Computed values

gaseous NbBr2, name: niobium dibromide
functional: binary-encounter-Bethe (BEB) theory on G0W0 levels//ωB97X-D3(BJ)
remark: not checked against measurements
total electron-impact ionization cross section at 70 eV: 14.2 Å²
total electron-impact ionization cross section at 100 eV: 13.2 Å²
total electron-impact ionization cross section at 200 eV: 9.93 Å²
total electron-impact ionization cross section at 500 eV: 5.60 Å²
total electron-impact ionization cross section at 1000 eV: 3.34 Å²

gaseous IrO2H2, name: dihydridodioxoiridium
functional: binary-encounter-Bethe (BEB) theory on G0W0 levels//ωB97X-D3(BJ)
remark: not checked against measurements
total electron-impact ionization cross section at 70 eV: 9.04 Å²
total electron-impact ionization cross section at 100 eV: 9.14 Å²
total electron-impact ionization cross section at 200 eV: 7.73 Å²
total electron-impact ionization cross section at 500 eV: 4.79 Å²
total electron-impact ionization cross section at 1000 eV: 2.97 Å²

gaseous SiF3(NH3), name: amminetrifluorosilicon
functional: binary-encounter-Bethe (BEB) theory on G0W0 levels//ωB97X-D3(BJ)
remark: not checked against measurements
total electron-impact ionization cross section at 70 eV: 8.97 Å²
total electron-impact ionization cross section at 100 eV: 9.30 Å²
total electron-impact ionization cross section at 200 eV: 8.14 Å²
total electron-impact ionization cross section at 500 eV: 5.18 Å²
total electron-impact ionization cross section at 1000 eV: 3.25 Å²

gaseous GeMe3(SMe), name: (methanethiolato)trimethylgermane
functional: binary-encounter-Bethe (BEB) theory on G0W0 levels//ωB97X-D3(BJ)
remark: not checked against measurements
total electron-impact ionization cross section at 70 eV: 20.9 Å²
total electron-impact ionization cross section at 100 eV: 19.8 Å²
total electron-impact ionization cross section at 200 eV: 15.1 Å²
total electron-impact ionization cross section at 500 eV: 8.54 Å²
total electron-impact ionization cross section at 1000 eV: 5.11 Å²

gaseous CI4, name: tetraiodomethane
functional: binary-encounter-Bethe (BEB) theory on G0W0 levels//ωB97X-D3(BJ)
remark: not checked against measurements
total electron-impact ionization cross section at 70 eV: 23.8 Å²
total electron-impact ionization cross section at 100 eV: 21.6 Å²
total electron-impact ionization cross section at 200 eV: 15.6 Å²
total electron-impact ionization cross section at 500 eV: 8.51 Å²
total electron-impact ionization cross section at 1000 eV: 5.00 Å²